Computed values

## VN (100)/In (101) interface
r2SCAN+rVV10 results
separation work: 0.874 J/m²
shortest interatomic distance across the interface: 2.92 Å
work function of VN minus that of In: -0.249 eV

## Fe (110)–TiO2-terminated SrTiO3 (001) interface
r2SCAN+rVV10 results
remark: this method failed a lab check: a work of adhesion's change between two substrates
ideal work of separation (W_sep): 1.91 J/m²
adhesion work (no more than twice the surface energy of the metal): 1.91 J/m²
contact angle θ: 109 °

## GaSb (110)/BaPdS2 (110) interface
r2SCAN+rVV10 results
separation work: 0.422 J/m²
shortest interatomic distance across the interface: 2.53 Å
interface dipole: 1.33 eV

## Pnma LaGaO3(100) on Cmc21 Sr2Nb2O7(010)
r2SCAN+rVV10 results
separation work: 1.33 J/m²
shortest interatomic distance across the interface: 2.36 Å
interface dipole: 0.590 eV

## MgGeN2 (010)/Ta3N5 (110) interface
r2SCAN+rVV10 results
separation work: 1.73 J/m²
shortest interatomic distance across the interface: 1.88 Å
interface dipole: -0.303 eV

## SrF2 (111)/PbSb2O6 (11-20) interface
r2SCAN+rVV10 results
separation work: 0.942 J/m²
shortest interatomic distance across the interface: 2.01 Å
interface dipole: -1.16 eV

## NaMgF3 (001)/LaFeO3 (100) interface
r2SCAN+rVV10 results
separation work: 1.88 J/m²
shortest interatomic distance across the interface: 1.99 Å
interface dipole: -0.304 eV

## Mo (100)/BaNiF6 (10-10) interface
r2SCAN+rVV10 results
remark: this method failed a lab check: work of separation
separation work: 3.12 J/m²